Computed values

When Cd2SSe (R3m, #160) is calculated with r2SCAN+D4, the hole effective mass (harmonic mean over directions) is 0.312 m₀. We ran DFT-PBEsol on AlGa6InN8 (Cm, #8) (ε_[100] = +1.5%, uniaxial) and found that its hole effective mass (harmonic mean over directions) is 0.514 m₀, its strain energy per atom is 2.352 meV per atom and its uniaxial stress (+ tensile, − compressive) is 4.416 GPa. We ran r2SCAN+rVV10 on H2SO4 (P2_12_12_1, #19) (remark: doubtful) and found that its hole effective mass (harmonic mean over directions) is 4.730 m₀. When TiSiC2 (P6_3mc, #186) (+1.5% (0001) biaxial strain) is calculated with mBJ, the hole effective mass (harmonic mean over directions) is 0.636 m₀. When ZnCdMgO3 (P3m1, #156) (-3% (0001) biaxial strain) is calculated with LDA (VWN), the hole effective mass (harmonic mean over directions) is 1.019 m₀. We ran DFT-PBE on SnGe4STe4 (R3m, #160) (under biaxial strain of +1.5% in the (11-20) plane, other dimensions fixed) (remark: doubtful) and found that its hole effective mass (harmonic mean over directions) is 0.225 m₀. We ran PBE+D3(BJ) on MoWS3Se (P3m1, #156) (under biaxial strain of +2.4% in the (0001) plane, other dimensions fixed) and found that its hole effective mass (harmonic mean over directions) is 0.658 m₀, its strain energy per atom is 16.46 meV per atom and its direction-averaged in-plane stress σip (positive for tension) is 6.102 GPa. We ran DFT (r2SCAN) on Ti3HfO8 (C2/m, #12) (ε = +1.5% along [001], all other strain components zero) and found that its hole effective mass (harmonic mean over directions) is 2.825 m₀, its strain energy per atom is 2.248 meV per atom and its uniaxial stress (+ tensile, − compressive) is 4.340 GPa. When MgZnSe2 (P3m1) is calculated with PBEsol+U, the hole effective mass (harmonic mean over directions) is 0.344 m₀. We ran DFT (r2SCAN) on Ge2ZrTiO8 (P2) (-0.75% biaxial strain in the (001) plane) (remark: doubtful) and found that its hole effective mass (harmonic mean over directions) is 3.264 m₀. We ran DFT (r2SCAN) on GaCaGeH (P3m1, #156) (+1% (0001) biaxial strain) and found that its hole effective mass (harmonic mean over directions) is 0.242 m₀, its strain energy per atom is 1.788 meV per atom and its direction-averaged in-plane stress σip (positive for tension) is 1.768 GPa. We ran PBEsol+D3 on GaAlN2 (P3m1) (-1% uniaxial strain along [1-100]) and found that its hole effective mass (harmonic mean over directions) is 0.587 m₀. When AlGa3N4 (P3m1, #156) (+1% (0001) biaxial strain) is calculated with DFT (LDA), the hole effective mass (harmonic mean over directions) is 0.514 m₀, the strain energy per atom is 2.964 meV per atom and the direction-averaged in-plane stress σip (positive for tension) is 4.454 GPa. We ran PBEsol+D3(BJ) on GaAl5P3As3 (P3m1) (+2% biaxial strain in the (0001) plane) and found that its hole effective mass (harmonic mean over directions) is 0.273 m₀, its strain energy per atom is 9.032 meV per atom and its direction-averaged in-plane stress σip (positive for tension) is 3.365 GPa. We ran optB88-vdW on ZnCd3S4 (Cm, #8) and found that its hole effective mass (harmonic mean over directions) is 0.353 m₀. When SnTiPb2O6 (I4mm, #107) is calculated with rSCAN, the hole effective mass (harmonic mean over directions) is 0.649 m₀. We ran DFT (LDA) on cubic HfPbO3 (remark: doubtful) and found that its hole effective mass (harmonic mean over directions) is 1.558 m₀. As measured, MnTe (hexagonal, P63/mmc) has a hole mass of 0.35 m_e (single crystal, 2.5e+17 carriers per cm³, 100 K, p-type, from thermopower and resistivity). When MnTe (Cmc2_1, #36) is calculated with DFT-PBEsol (remark: doubtful), the hole effective mass (harmonic mean over directions) is 0.756 m₀. When Zr2PbCaO6 (I-42m, #121) (same cell size and shape as SrPbZr2O6) is calculated with DFT-PBE, the hole effective mass (harmonic mean over directions) is 1.335 m₀. When K3Cl2I (P-6m2, #187) (6 GPa) is calculated with DFT-PBEsol, the hole effective mass (harmonic mean over directions) is 0.735 m₀. When Ga2CS (R3m) is calculated with PBE+D3(BJ)+SOC, the hole effective mass (harmonic mean over directions) is 0.309 m₀. When SnPbSTe (R3m) is calculated with DFT (LDA) (remark: doubtful: the gap is so narrow that the bands may be inverted), the hole effective mass (harmonic mean over directions) is 0.472 m₀. When Br2Cl3F3 (Cm, #8) (ε_[010] = -1.2%, uniaxial) is calculated with PBE+D3(BJ) (remark: doubtful), the hole effective mass (harmonic mean over directions) is 3.541 m₀. When a 2D slab of WTe2 (both in-plane lattice constants changed by +0.75%) is calculated with SCAN, the hole effective mass (harmonic mean over directions) is 0.355 m₀ and the average in-plane stress (tensile positive) is 0.816 N/m. We ran PBE+D3 on AlInS3 (R32, #155) and found that its hole effective mass (harmonic mean over directions) is 0.677 m₀. When NbTaO5 (Pm, #6) (-1% (010) biaxial strain) is calculated with DFT-PBE (remark: doubtful), the hole effective mass (harmonic mean over directions) is 2.172 m₀. We ran GLLB-SC on B12GeC2 (Cm, #8) (ε_[001] = +2.4%, uniaxial) (remark: doubtful) and found that its hole effective mass (harmonic mean over directions) is 0.793 m₀. When CSiO4 (Cmmm, #65) is calculated with revPBE (remark: doubtful), the hole effective mass (harmonic mean over directions) is 2.404 m₀. We ran DFT-PBE on Mn3CdLi2O8 (R-3m, #166) and found that its hole effective mass (harmonic mean over directions) is 1.690 m₀, its GH is 47.85 GPa, its Young's modulus (Voigt–Reuss–Hill average) is 121.5 GPa, its elastic stiffness constant C11 is 222.8 GPa, its elastic stiffness constant C12 is 73.29 GPa and its elastic stiffness constant C13 is 30.58 GPa. When antifluorite Li2S is calculated with DFT (LDA), the hole effective mass (harmonic mean over directions) is 0.699 m₀. When ScCu3In2O6 (C2/m) (+1.5% uniaxial strain along [010], other dimensions held) is calculated with DFT-PBEsol (remark: doubtful), the hole effective mass (harmonic mean over directions) is 3.236 m₀. We ran DFT-PBEsol on BaSrF2Br2 (R-3m) (on the lattice of BaSrF2Cl2) (remark: doubtful) and found that its hole effective mass (harmonic mean over directions) is 2.946 m₀.